First-principles data

crystal; symmetry; case; functional; remark; result
W₃MoS₄Te₄; Cm; two-dimensional structure, 1L nanosheet; r2SCAN+rVV10; -; calculated band gap E_g 1.4 eV
ScNbC₂; P6₃/mmc; (112̄0) slab, 8.0 Å thick film; vdW-DF3-opt2; doubtful: it includes the strain energy of another functional's geometry; specific surface energy 3.0 J m-2
copper gallium disulfide; Fdd2; -; r2SCAN meta-GGA; doubtful: two programs disagree under PBEsol; mean interatomic distance between gallium and its 4 nearest neighbouring atoms 2.294 Å
TlMnAsI₆; P312; (112̄0) slab, 11.0 Å thick film; DFT (PBEsol); -; largest on-site spin moment 4.393 Bohr magnetons